Relaxed structures from a DFT study of interstitial H in a stack of amorphous Ta2O5 between TiN(001) electrodes with 5.2 more O per nm²

They can include metastable forms and reference structures, such as a clean host or a free molecule. Learned potentials proposed many of the starting structures, and made any amorphous part.

A periodic cell (HN65O112Ta40Ti65), relaxed in r2SCAN:
283
Lattice="10.79 0 0 0 10.79 0 -1.1909 1.031 29.9205" pbc="T T T"
Ti 9.658 1.357 0.044
Ti 10.458 7.915 0.019
Ti 7.146 2.924 0.09
Ti 0.614 3.795 0.103
Ti 6.361 7.154 0.093
Ti 1.337 10.437 0.111
N 2.624 4.219 0.226
N 8.416 7.523 0.249
N 7.575 0.879 0.306
N 0.984 1.735 0.299
N 5.074 2.533 0.263
N 9.238 3.351 0.306
N 6.783 5.018 0.286
N 0.107 5.889 0.257
N 4.239 6.736 0.257
N 1.803 8.391 0.285
N 5.953 9.224 0.283
N 10.076 10.023 0.301
N 3.427 0.101 0.384
Ti 5.524 0.482 0.394
N 5.512 0.492 2.337
N 9.673 1.316 2.331
N 7.17 2.972 2.308
N 0.542 3.811 2.298
Ti 2.618 4.222 2.324
N 4.682 4.643 2.3
Ti 6.775 5.066 2.324
N 8.837 5.46 2.323
Ti 0.108 5.879 2.32
N 2.189 6.289 2.312
Ti 4.25 6.697 2.305
N 6.343 7.115 2.293
Ti 8.424 7.53 2.333
N 10.491 7.946 2.304
Ti 1.797 8.347 2.332
N 3.855 8.781 2.331
N 8.003 9.607 2.325
Ti 10.076 10.02 2.347
N 1.348 10.437 2.309
Ti 7.642 0.892 2.392
Ti 0.958 1.74 2.361
N 3.025 2.153 2.402
Ti 5.053 2.621 2.356
Ti 9.256 3.401 2.351
Ti 5.928 9.148 2.377
Ti 3.382 10.862 2.383
Ti 5.524 0.486 4.429
N 5.161 2.638 4.406
N 2.614 4.216 4.446
N 0.114 5.877 4.438
N 4.269 6.706 4.449
Ti 6.343 7.123 4.436
N 1.765 8.364 4.435
Ti 1.342 10.427 4.448
N 3.39 10.774 4.422
N 7.586 0.899 4.493
Ti 9.644 1.323 4.468
N 0.954 1.731 4.47
Ti 7.186 2.987 4.465
N 9.247 3.396 4.47
Ti 0.524 3.815 4.457
Ti 4.688 4.652 4.457
N 6.76 5.055 4.473
Ti 8.83 5.459 4.457
Ti 2.189 6.302 4.477
N 8.41 7.535 4.458
Ti 10.482 7.934 4.47
Ti 3.844 8.76 4.479
N 5.93 9.198 4.473
Ti 8.014 9.616 4.466
N 10.069 10.026 4.465
Ti 3.066 2.127 4.555
H 4.255 1.343 5.565
Ti 0.064 5.873 6.548
Ti 1.774 8.379 6.53
Ti 7.601 0.895 6.612
N 9.653 1.323 6.635
Ti 0.907 1.706 6.582
Ti 5.115 2.566 6.599
N 7.172 2.98 6.641
Ti 9.23 3.4 6.6
N 0.52 3.814 6.595
Ti 2.619 4.24 6.572
N 4.692 4.626 6.62
Ti 6.765 5.07 6.625
N 8.818 5.469 6.598
N 2.186 6.294 6.602
Ti 4.314 6.675 6.562
N 6.341 7.115 6.604
Ti 8.374 7.522 6.601
N 10.475 7.959 6.597
N 3.855 8.781 6.589
Ti 5.951 9.196 6.598
N 8.007 9.61 6.622
Ti 10.055 10.051 6.572
N 1.356 10.447 6.59
Ti 3.453 10.888 6.569
N 5.585 0.445 6.68
N 2.938 2.198 6.732
N 0.951 1.715 8.63
N 9.26 3.427 8.634
N 2.605 4.224 8.599
N 0.092 5.888 8.614
N 8.39 7.531 8.649
N 1.753 8.359 8.577
N 5.921 9.184 8.607
N 3.426 10.867 8.635
N 7.607 0.906 8.722
Ti 3.002 2.137 8.684
N 5.119 2.558 8.684
N 6.748 5.076 8.737
N 4.262 6.684 8.653
Ti -0.265 7.968 8.726
Ti 3.82 8.737 8.723
N 10.067 10.058 8.667
Ti 0.517 3.848 8.789
Ti 2.189 6.289 8.755
Ti 7.218 3.008 8.932
Ti 1.341 10.443 8.935
Ti 5.537 0.471 8.968
Ti 9.697 1.318 8.996
Ti 4.627 4.586 9.036
Ti 8.008 9.613 8.973
Ti 8.839 5.544 9.131
Ti 6.281 7.141 9.056
O 3.635 8.824 10.537
O 0.616 3.747 10.577
O 2.165 6.143 10.649
O -0.301 7.986 10.574
O 7.529 3.153 10.736
O 1.606 10.454 10.694
O 5.249 11.015 10.709
O 10.014 1.494 10.805
O 4.276 4.286 10.788
O 6.163 7.455 10.807
O 7.773 9.509 10.754
O 8.995 5.83 10.899
O 3.204 1.731 11.168
Ta 3.448 10.458 11.409
Ta 0.201 2.58 12.033
Ta 9.852 7.229 12.1
Ta 6.683 8.788 12.201
Ta 3.924 3.086 12.324
Ta 2.186 5.69 12.397
O 5.744 2.753 12.486
Ta 7.54 3.466 12.598
O 9.559 3.486 12.734
O 1.957 3.695 12.675
O 4.763 9.515 12.678
O 8.159 7.756 12.848
O 0.368 6.04 12.858
O 2.898 7.268 13.025
O -0.096 8.749 12.988
O 0.797 1.13 13.135
O 6.944 5.126 13.203
O 2.557 10.041 13.182
O 7.073 10.366 13.231
O 4.059 4.972 13.314
O 5.625 7.564 13.62
O 3.803 2.02 14.029
O 7.748 2.238 14.025
Ta 0.633 10.156 13.954
Ta 3.769 8.595 14.126
O 9.529 10.757 14.129
Ta 5.563 5.777 14.463
Ta 7.859 11.263 14.708
O 1.709 8.515 14.923
O 5.613 3.962 15.334
O 4.18 6.887 15.439
O 4.244 9.765 15.549
O 6.005 1.04 15.724
Ta 4.563 2.428 15.662
O 7.024 6.312 15.778
O 9.716 7.925 15.774
O 7.231 9.665 15.773
O 0.532 10.478 15.859
O 3.082 3.518 16.178
O 0.976 5.813 16.211
Ta 0.822 7.646 16.449
O 8.878 1.056 16.504
Ta 7.967 8.049 16.488
O 0.567 2.704 16.598
Ta 0.085 1.034 17.132
Ta 5.375 10.297 17.06
O 5.736 8.377 17.224
O 4.163 1.334 17.338
Ta 1.755 4.293 17.291
O 2.521 8.007 17.319
O 7.617 3.306 17.464
O 5.299 5.434 17.504
Ta 4.129 7.001 17.531
Ta 7.1 5.117 17.711
O 8.39 6.539 17.85
O 2.884 5.574 18.013
O 8.518 8.981 17.996
O 0.102 7.787 18.249
O 6.729 11.147 18.221
O 1.552 11.258 18.203
Ta 8.067 1.644 18.31
O 4.106 10.074 18.619
O 2.483 2.961 18.746
O 9.863 1.201 18.774
O 0.44 4.396 18.751
Ta 3.115 1.088 19.137
O 4.54 7.517 19.263
Ta 9.336 7.768 19.375
O 7.004 5.112 19.527
O 7.979 2.41 20.061
O 7.386 7.949 20.156
O 4.655 1.303 20.338
Ta 1.186 3.616 20.295
Ta 3.639 8.835 20.321
O 9.197 6.27 20.453
O 2.528 10.415 20.644
O 1.871 1.829 20.749
O 9.636 9.058 20.791
O 2.381 4.813 20.953
O 7.069 10.631 21.124
O -0.467 3.428 21.223
Ta 7.209 6.284 21.177
O 2.717 7.486 21.15
O 5.332 5.978 21.386
O 4.827 9.26 21.629
Ta 8.495 3.075 21.794
Ta 8.066 9.229 21.842
Ta 5.622 0.878 21.966
O 7.919 4.768 22.222
Ta 3.564 5.91 22.168
O 6.678 2.307 22.326
Ta 2.056 11.519 22.438
O 7.443 7.589 22.63
O 3.974 1.44 22.915
O 3.98 4.331 23.139
O 0.4 11.044 23.067
O 1.811 5.94 23.227
O 9.141 2.149 23.307
O 1.796 2.428 23.326
O 8.775 10.102 23.324
O 4.205 7.277 23.392
O 2.838 9.965 23.439
O 5.823 10.409 23.529
Ta 4.444 9.124 23.769
Ta 3.335 2.953 24.352
Ta 9.685 11.475 24.397
Ta 1.387 5.899 24.975
O 0.457 7.62 25.011
O 5.158 3.049 25.277
O 2.442 4.25 25.35
O -0.252 5.042 25.456
O 0.286 1.359 25.562
O 4.616 8.748 25.612
O 3.011 1.459 25.673
O 8.345 1.223 25.759
O 7.866 4.26 25.868
O 9.566 9.988 25.862
O 5.497 5.925 25.972
O 2.659 6.874 26.024
O 1.329 9.829 26.313
Ta 6.083 4.179 26.364
O 9.213 7.204 26.419
Ta -0.071 8.563 26.53
Ta 9.161 5.417 26.731
Ta 4.343 7.195 26.739
Ta 1.674 11.666 26.818
Ta 8.797 11.193 27.413
O 1.891 2.519 28.037
O 0.792 7.616 28.045
O 5.848 3.733 28.132
O 3.7 5.86 28.129
O 7.636 5.996 28.064
O 7.082 10.708 28.106
O -0.069 11.461 28.135
O 8.555 2.189 28.199
O -0.632 4.827 28.189
O 5.051 8.152 28.197
O 9.366 9.251 28.154
O 2.726 10.541 28.19
Ti 1.857 3.062 29.709
Ti 7.618 6.39 29.773
Ti 1.008 7.402 29.809
Ti 2.688 9.924 29.827
Ti 3.484 5.666 29.861
Ti 6.791 10.659 29.905

A periodic cell (HN65O112Ta40Ti65), relaxed in r2SCAN:
283
Lattice="10.79 0 0 0 10.79 0 -1.1909 1.031 29.9205" pbc="T T T"
Ti 9.659 1.367 0.044
Ti 10.459 7.919 0.021
Ti 7.141 2.924 0.093
Ti 0.613 3.807 0.103
Ti 6.354 7.161 0.09
Ti 1.339 10.443 0.115
N 2.625 4.223 0.225
N 7.575 0.886 0.307
N 0.979 1.745 0.301
N 5.074 2.538 0.271
N 9.238 3.358 0.311
N 6.782 5.019 0.292
N 0.102 5.896 0.259
N 4.246 6.745 0.251
N 8.417 7.529 0.254
N 1.804 8.405 0.281
N 5.954 9.231 0.281
N 10.078 10.032 0.304
N 3.427 0.111 0.392
Ti 5.522 0.491 0.396
N 5.517 0.496 2.337
N 9.671 1.32 2.337
N 7.168 2.971 2.317
N 0.542 3.819 2.307
Ti 2.615 4.206 2.321
N 4.684 4.643 2.305
Ti 6.782 5.065 2.328
N 8.834 5.464 2.321
Ti 0.093 5.894 2.325
N 2.195 6.303 2.294
Ti 4.272 6.697 2.305
N 6.347 7.119 2.291
Ti 8.416 7.531 2.331
N 10.491 7.956 2.307
Ti 1.804 8.391 2.332
N 3.859 8.797 2.333
N 8.005 9.614 2.325
Ti 10.082 10.019 2.349
N 1.352 10.455 2.311
Ti 3.394 0.099 2.393
Ti 7.635 0.898 2.394
Ti 0.969 1.738 2.362
N 3.023 2.162 2.384
Ti 5.049 2.621 2.374
Ti 9.259 3.411 2.356
Ti 5.924 9.154 2.375
Ti 2.225 6.349 4.346
Ti 5.537 0.475 4.428
Ti 8.822 5.446 4.448
N 4.277 6.711 4.441
Ti 6.329 7.133 4.43
N 1.771 8.377 4.435
Ti 1.348 10.425 4.444
N 7.595 0.9 4.49
Ti 9.644 1.341 4.469
N 0.946 1.739 4.467
Ti 3.037 2.155 4.533
N 5.107 2.56 4.477
Ti 7.174 2.966 4.471
N 9.247 3.398 4.471
Ti 0.533 3.844 4.471
N 2.62 4.237 4.452
Ti 4.679 4.643 4.461
N 6.75 5.048 4.474
N 0.115 5.892 4.456
N 8.408 7.538 4.454
Ti 10.487 7.928 4.474
Ti 3.849 8.772 4.482
N 5.933 9.197 4.467
Ti 8.013 9.633 4.463
N 10.071 10.035 4.462
N 3.437 10.855 4.484
H 1.724 5.625 6.068
Ti 1.758 8.448 6.526
N 5.529 0.478 6.603
Ti 7.597 0.892 6.592
N 9.653 1.318 6.633
Ti 0.927 1.689 6.575
Ti 5.142 2.559 6.606
Ti 9.224 3.376 6.599
N 0.534 3.819 6.598
Ti 2.705 4.062 6.598
N 4.701 4.615 6.629
Ti 6.774 5.06 6.623
N 8.778 5.464 6.617
Ti -0.117 5.891 6.582
N 2.224 6.332 6.641
Ti 4.359 6.669 6.551
N 6.333 7.118 6.608
Ti 8.343 7.546 6.599
N 10.46 7.961 6.6
N 3.847 8.765 6.585
Ti 5.936 9.196 6.582
N 7.994 9.62 6.621
Ti 10.056 10.045 6.568
N 1.351 10.445 6.603
Ti 3.441 10.883 6.584
N 3.043 2.101 6.661
N 7.179 2.974 6.65
N 0.967 1.703 8.624
N 9.261 3.416 8.632
N 2.614 4.196 8.597
N 0.08 5.884 8.614
N 1.749 8.344 8.573
N 5.913 9.192 8.596
N 7.602 0.9 8.717
Ti 3.028 2.103 8.707
N 5.126 2.535 8.695
N 6.747 5.074 8.745
N 4.252 6.671 8.651
N 8.377 7.53 8.656
Ti -0.28 7.962 8.726
Ti 3.815 8.735 8.712
N 10.062 10.054 8.67
N 3.437 10.846 8.66
Ti 0.524 3.837 8.77
Ti 2.195 6.288 8.827
Ti 7.219 2.986 8.928
Ti 1.326 10.436 8.941
Ti 5.538 0.459 8.983
Ti 9.691 1.315 8.983
Ti 4.637 4.582 9.026
Ti 8.003 9.62 8.969
Ti 6.278 7.143 9.053
Ti 8.82 5.533 9.152
O 3.631 8.807 10.538
O 0.607 3.741 10.566
O -0.3 7.966 10.579
O 7.53 3.145 10.735
O 2.157 6.123 10.675
O 1.597 10.445 10.698
O 5.262 11.005 10.721
O 10.007 1.485 10.795
O 4.291 4.287 10.782
O 6.156 7.462 10.802
O 7.771 9.512 10.752
O 8.985 5.822 10.916
O 3.209 1.735 11.126
Ta 3.446 10.446 11.393
Ta 0.191 2.575 12.016
Ta 9.848 7.228 12.112
Ta 6.68 8.795 12.196
Ta 3.924 3.086 12.305
Ta 2.178 5.676 12.439
O 5.739 2.749 12.482
Ta 7.535 3.466 12.592
O 9.553 3.481 12.727
O 1.951 3.682 12.668
O 4.759 9.516 12.674
O 8.152 7.76 12.846
O 0.358 6.032 12.882
O 2.884 7.265 13.038
O -0.1 8.747 12.99
O 0.799 1.128 13.121
O 6.93 5.127 13.193
O 2.554 10.035 13.171
O 7.068 10.368 13.231
O 4.037 4.965 13.313
O 5.615 7.565 13.614
Ta 0.633 10.162 13.947
O 3.797 2.016 14.015
O 7.743 2.241 14.024
Ta 3.768 8.599 14.123
O 9.527 10.762 14.12
Ta 5.568 5.783 14.468
Ta 7.859 11.268 14.705
O 1.703 8.523 14.927
O 5.602 3.961 15.324
O 4.177 6.889 15.436
O 4.241 9.766 15.545
Ta 4.554 2.426 15.648
O 6 1.042 15.72
O 7.02 6.316 15.765
O 9.713 7.929 15.777
O 7.232 9.669 15.771
O 0.534 10.496 15.847
O 3.076 3.515 16.172
O 0.979 5.815 16.207
Ta 0.821 7.647 16.449
O 8.877 1.056 16.5
Ta 7.963 8.056 16.49
O 0.561 2.714 16.596
Ta 0.083 1.042 17.128
Ta 5.372 10.302 17.058
O 5.735 8.38 17.219
O 4.158 1.332 17.33
Ta 1.755 4.295 17.29
O 2.519 8.009 17.32
O 7.615 3.306 17.461
O 5.301 5.439 17.497
Ta 4.128 7.005 17.529
Ta 7.099 5.115 17.718
O 8.383 6.538 17.848
O 2.887 5.574 18.01
O 8.515 8.982 17.999
O 0.098 7.785 18.249
O 6.726 11.147 18.218
O 1.548 11.262 18.198
Ta 8.065 1.645 18.309
O 4.103 10.076 18.614
O 2.482 2.963 18.743
O 0.441 4.4 18.749
O 9.862 1.206 18.77
Ta 3.111 1.088 19.133
O 4.541 7.52 19.26
Ta 9.333 7.765 19.378
O 7.001 5.105 19.531
O 7.975 2.407 20.059
O 7.384 7.944 20.158
O 4.653 1.298 20.334
Ta 1.183 3.616 20.294
Ta 3.635 8.837 20.318
O 9.194 6.264 20.451
O 2.521 10.415 20.637
O 1.871 1.83 20.745
O 9.636 9.051 20.796
O 2.376 4.813 20.955
O 2.717 7.486 21.147
O 7.072 10.627 21.125
O -0.471 3.424 21.22
Ta 7.206 6.282 21.182
O 5.33 5.978 21.385
O 4.821 9.271 21.626
Ta 8.491 3.07 21.796
Ta 8.068 9.227 21.848
Ta 5.619 0.871 21.963
O 7.916 4.764 22.223
Ta 3.56 5.91 22.169
O 6.675 2.3 22.322
Ta 2.053 11.52 22.435
O 7.441 7.585 22.633
O 3.974 1.437 22.915
O 3.979 4.333 23.138
O 0.396 11.047 23.062
O 1.812 5.946 23.229
O 9.137 2.146 23.307
O 1.797 2.429 23.322
O 8.777 10.098 23.329
O 4.207 7.281 23.388
O 2.833 9.966 23.436
O 5.824 10.402 23.529
Ta 4.439 9.125 23.772
Ta 3.334 2.952 24.352
Ta 9.686 11.475 24.403
Ta 1.385 5.9 24.978
O 0.461 7.623 25.021
O 5.158 3.052 25.277
O 2.439 4.248 25.347
O -0.256 5.046 25.458
O 0.289 1.362 25.56
O 4.603 8.75 25.615
O 3.012 1.462 25.674
O 8.347 1.228 25.761
O 7.865 4.263 25.87
O 9.569 9.992 25.868
O 5.498 5.928 25.97
O 2.661 6.867 26.028
O 1.329 9.835 26.319
Ta 6.083 4.181 26.366
O 9.213 7.211 26.422
Ta -0.067 8.565 26.542
Ta 9.159 5.424 26.734
Ta 4.344 7.193 26.743
Ta 1.675 11.672 26.823
Ta 8.799 11.198 27.416
O 1.891 2.525 28.04
O 5.846 3.736 28.135
O 3.706 5.863 28.133
O 7.633 5.999 28.065
O 0.791 7.624 28.057
O 7.083 10.714 28.11
O -0.069 11.47 28.136
O 8.553 2.196 28.201
O -0.633 4.835 28.19
O 5.066 8.152 28.194
O 9.365 9.257 28.157
O 2.728 10.553 28.192
Ti 1.856 3.069 29.713
Ti 7.616 6.392 29.776
Ti 1.012 7.414 29.83
Ti 2.689 9.933 29.83
Ti 3.484 5.668 29.866
Ti 6.792 10.669 29.909

A periodic cell (HN65O112Ta40Ti65), relaxed in r2SCAN:
283
Lattice="10.79 0 0 0 10.79 0 -1.1909 1.031 29.9205" pbc="T T T"
Ti 10.441 7.914 0.015
Ti 9.654 1.335 0.052
Ti 7.159 2.916 0.117
Ti 0.489 3.777 0.071
Ti 6.34 7.167 0.097
Ti 1.33 10.435 0.116
N 2.617 4.228 0.198
N 0.082 5.895 0.245
N 4.237 6.747 0.249
N 8.406 7.528 0.25
N 7.568 0.877 0.316
N 0.965 1.73 0.296
N 5.063 2.538 0.273
N 9.239 3.354 0.299
N 6.761 5.021 0.292
N 1.798 8.388 0.283
N 5.947 9.232 0.286
N 10.068 10.023 0.307
N 3.417 0.111 0.395
Ti 5.515 0.498 0.403
Ti 2.569 4.269 2.074
N 5.507 0.495 2.348
N 9.666 1.312 2.341
N 7.158 2.969 2.321
N 0.536 3.815 2.28
N 4.658 4.648 2.32
Ti 6.771 5.073 2.335
N 8.829 5.459 2.325
Ti 0.097 5.878 2.312
N 2.183 6.289 2.292
Ti 4.249 6.687 2.317
N 6.34 7.117 2.297
Ti 8.424 7.543 2.338
N 10.487 7.947 2.306
Ti 1.786 8.345 2.337
N 3.851 8.786 2.342
N 8 9.606 2.324
N 1.352 10.441 2.321
Ti 7.614 0.875 2.399
Ti 0.981 1.751 2.362
N 3.006 2.178 2.406
Ti 5.024 2.62 2.391
Ti 9.254 3.387 2.367
Ti 5.941 9.154 2.383
Ti 10.057 10.022 2.357
Ti 3.408 10.862 2.394
H 3.219 3.746 3.815
Ti 5.527 0.482 4.438
N 0.116 5.871 4.438
Ti 6.339 7.122 4.445
N 1.774 8.364 4.442
N 7.6 0.894 4.503
Ti 9.667 1.322 4.476
N 0.939 1.715 4.474
N 5.096 2.564 4.5
Ti 7.196 2.974 4.473
N 9.239 3.385 4.478
Ti 0.472 3.811 4.457
N 2.59 4.23 4.484
Ti 4.823 4.679 4.507
N 6.787 5.052 4.49
Ti 8.805 5.451 4.462
Ti 2.2 6.338 4.484
N 4.274 6.706 4.457
N 8.417 7.534 4.465
Ti 10.5 7.925 4.476
Ti 3.843 8.785 4.495
N 5.935 9.193 4.48
Ti 8.015 9.61 4.473
N 10.072 10.019 4.472
Ti 1.348 10.403 4.461
N 3.44 10.815 4.497
Ti 3.01 1.993 4.601
Ti 1.763 8.354 6.541
N 5.529 0.476 6.614
Ti 7.596 0.881 6.613
N 9.658 1.311 6.639
Ti 0.933 1.704 6.585
Ti 5.136 2.568 6.609
Ti 9.242 3.384 6.605
N 0.539 3.794 6.593
Ti 2.632 4.211 6.615
N 4.707 4.624 6.638
N 8.833 5.464 6.603
Ti 0.086 5.853 6.552
N 2.198 6.276 6.606
Ti 4.312 6.664 6.57
N 6.351 7.114 6.614
Ti 8.393 7.527 6.609
N 10.48 7.948 6.602
N 3.861 8.758 6.6
Ti 5.969 9.187 6.599
N 8.008 9.609 6.633
Ti 10.052 10.047 6.58
N 1.36 10.428 6.604
Ti 3.46 10.851 6.601
N 3.035 2.123 6.671
N 7.185 2.976 6.657
Ti 6.777 5.071 6.651
N 0.968 1.704 8.633
N 9.272 3.415 8.638
N 2.621 4.198 8.606
N 0.101 5.874 8.619
N 1.761 8.345 8.587
N 5.926 9.186 8.606
N 7.606 0.897 8.719
Ti 3.025 2.108 8.67
N 5.131 2.539 8.701
N 6.76 5.071 8.746
N 4.27 6.671 8.665
N 8.401 7.525 8.654
Ti -0.258 7.952 8.733
Ti 3.824 8.731 8.732
N 10.072 10.049 8.674
N 3.446 10.847 8.664
Ti 0.525 3.829 8.798
Ti 2.202 6.278 8.757
Ti 7.228 2.989 8.938
Ti 1.342 10.427 8.94
Ti 5.535 0.463 8.992
Ti 9.713 1.311 8.993
Ti 4.645 4.578 9.04
Ti 8.015 9.611 8.976
Ti 8.849 5.534 9.139
Ti 6.287 7.137 9.057
O 0.615 3.747 10.583
O -0.294 7.976 10.58
O 3.643 8.806 10.55
O 7.54 3.142 10.742
O 2.17 6.13 10.655
O 1.608 10.442 10.701
O 5.267 11.003 10.727
O 10.023 1.486 10.806
O 4.293 4.283 10.794
O 6.171 7.457 10.807
O 7.782 9.506 10.756
O 8.999 5.822 10.908
O 3.215 1.72 11.168
Ta 3.449 10.445 11.41
Ta 0.205 2.572 12.035
Ta 9.854 7.223 12.106
Ta 6.688 8.788 12.203
Ta 3.929 3.079 12.319
Ta 2.188 5.685 12.404
O 5.75 2.749 12.491
Ta 7.544 3.461 12.602
O 9.564 3.476 12.74
O 1.965 3.689 12.673
O 4.767 9.513 12.686
O 0.369 6.035 12.866
O 8.161 7.755 12.852
O 2.901 7.266 13.03
O -0.096 8.746 12.993
O 0.803 1.126 13.141
O 6.949 5.124 13.205
O 2.559 10.034 13.183
O 7.079 10.368 13.23
O 4.064 4.971 13.318
O 5.629 7.562 13.623
O 3.806 2.019 14.03
O 7.752 2.239 14.033
Ta 0.635 10.152 13.958
Ta 3.773 8.591 14.129
O 9.532 10.756 14.134
Ta 5.565 5.773 14.46
Ta 7.861 11.263 14.711
O 1.709 8.514 14.926
O 5.615 3.962 15.339
O 4.183 6.886 15.442
O 4.242 9.764 15.553
O 6.005 1.04 15.726
Ta 4.563 2.428 15.662
O 7.026 6.311 15.783
O 9.716 7.925 15.775
O 7.229 9.665 15.773
O 0.533 10.475 15.864
O 3.082 3.519 16.178
O 0.976 5.814 16.215
O 8.878 1.056 16.508
Ta 0.823 7.648 16.452
Ta 7.967 8.049 16.487
O 0.568 2.703 16.603
Ta 0.085 1.032 17.136
Ta 5.375 10.297 17.061
O 5.736 8.378 17.227
O 4.161 1.333 17.337
Ta 1.755 4.294 17.291
O 2.522 8.006 17.322
O 7.621 3.31 17.468
O 5.3 5.434 17.51
Ta 4.131 7 17.531
Ta 7.103 5.121 17.713
O 8.391 6.545 17.854
O 2.885 5.573 18.014
O 8.517 8.987 17.993
O 6.728 11.152 18.222
O 1.55 11.257 18.209
Ta 8.067 1.647 18.312
O 0.103 7.796 18.252
O 4.108 10.077 18.623
O 2.483 2.962 18.747
O 9.863 1.201 18.777
O 0.443 4.401 18.753
Ta 3.115 1.088 19.137
O 4.539 7.517 19.264
Ta 9.335 7.78 19.375
O 7.008 5.12 19.531
O 7.982 2.417 20.063
O 7.382 7.96 20.155
O 4.654 1.32 20.337
Ta 1.189 3.621 20.296
Ta 3.638 8.833 20.322
O 9.196 6.284 20.457
O 2.538 10.421 20.649
O 1.863 1.83 20.749
O 9.628 9.075 20.788
O 2.389 4.812 20.957
O 7.059 10.648 21.119
O -0.465 3.44 21.225
Ta 7.21 6.295 21.178
O 2.715 7.486 21.154
O 5.333 5.982 21.391
O 4.833 9.244 21.628
Ta 8.498 3.09 21.793
Ta 8.056 9.243 21.836
Ta 5.622 0.904 21.964
O 7.925 4.783 22.224
Ta 3.567 5.912 22.172
O 6.676 2.33 22.329
Ta 2.055 11.531 22.439
O 7.439 7.603 22.629
O 3.972 1.452 22.918
O 0.4 11.052 23.07
O 3.981 4.338 23.151
O 1.811 5.942 23.231
O 9.139 2.161 23.305
O 1.794 2.439 23.328
O 8.769 10.117 23.317
O 4.201 7.282 23.398
O 2.842 9.972 23.434
O 5.823 10.424 23.517
Ta 4.448 9.133 23.753
Ta 3.329 2.961 24.361
Ta 9.678 11.487 24.395
Ta 1.386 5.907 24.977
O 0.453 7.626 25.003
O 5.144 3.06 25.303
O 2.433 4.256 25.359
O -0.261 5.054 25.446
O 0.277 1.366 25.564
O 4.634 8.768 25.602
O 3.003 1.457 25.671
O 8.338 1.23 25.758
O 7.853 4.263 25.866
O 9.556 9.995 25.855
O 5.502 5.941 25.967
O 2.661 6.889 26.023
O 1.321 9.829 26.303
Ta 6.073 4.193 26.383
O 9.194 7.215 26.396
Ta -0.087 8.569 26.516
Ta 9.147 5.428 26.712
Ta 4.35 7.221 26.719
Ta 1.666 11.661 26.815
Ta 8.788 11.199 27.411
O 1.885 2.514 28.031
O 0.78 7.62 28.026
O 3.718 5.851 28.107
O 7.628 6.006 28.059
O 9.355 9.253 28.15
O 7.074 10.711 28.107
O -0.076 11.457 28.137
O 8.546 2.188 28.203
O 5.851 3.743 28.15
O -0.641 4.828 28.167
O 5.047 8.154 28.195
O 2.714 10.544 28.193
Ti 1.846 3.041 29.703
Ti 3.548 5.667 29.831
Ti 7.598 6.412 29.768
Ti 1.007 7.451 29.789
Ti 2.69 9.934 29.834
Ti 6.782 10.662 29.907
